ferroelectric orthorhombic hafnium oxide, magnesium substitutional on hafnium, charge -1, spin 1/2, about C1 symmetry, nucleus: O with 3 Hf at 2.02 to 2.21 Å, 2.6 Å from the atom with the most spin by r2SCAN on HSE06 geometries (remark: this charge is never the stable one; the electron may be partly the host's own; in a test radical the isotropic part was over 25% off the all-electron value) → isotropic ¹⁷O hyperfine constant A_iso -16.4 MHz, ¹⁷O dipolar hyperfine coupling T (A∥ = a_iso + 2T) -14.6 MHz
HZO (HfZrO₄) (Pc, #7), lanthanum substitutional on hafnium next to a hydrogen interstitial defect, polar orthorhombic phase, Hf and Zr in alternate (001) planes, charge -1, spin 1/2, about C1 symmetry, nucleus: O with 1 H at 1.02 Å, 1 Hf at 2.09 Å, 1 Zr at 2.22 Å and 1 La at 2.48 Å, 3.51 Å from the atom with the most spin by r2SCAN on HSE06 geometries (remark: this charge is never the stable one; in a test radical the isotropic part was over 25% off the all-electron value) → isotropic ¹⁷O hyperfine constant A_iso -77.7 MHz, ¹⁷O dipolar hyperfine coupling T (A∥ = a_iso + 2T) -11.6 MHz
alpha-Al2O3 (R-3c), Hf on Al's site next to a vacancy of Al, charge -1, spin 1/2, about C1 symmetry, nucleus: O with 3 Al at 1.76 to 1.84 Å, 2.7 Å from the atom with the most spin by DD-PBE0 on HSE06 geometries → isotropic ¹⁷O hyperfine constant A_iso -4.26 MHz, ¹⁷O dipolar hyperfine coupling T (A∥ = a_iso + 2T) -3.60 MHz, ¹⁷O NQCC 3.87 MHz, Voronoi spin population of the atom 0.018 electrons
baddeleyite (zirconia), germanium substitutional on zirconium next to a hafnium substitutional on zirconium, charge -1, spin 1/2, about C1 symmetry, nucleus: O with 3 Zr at 2.09 to 2.17 Å, 2.58 Å from the atom with the most spin by DD-PBE0 on HSE06 geometries (remark: this charge is never the stable one) → isotropic ¹⁷O hyperfine constant A_iso -55.0 MHz, ¹⁷O dipolar hyperfine coupling T (A∥ = a_iso + 2T) -9.10 MHz, ¹⁷O NQCC 0.48 MHz, Voronoi spin population of the atom 0.070 electrons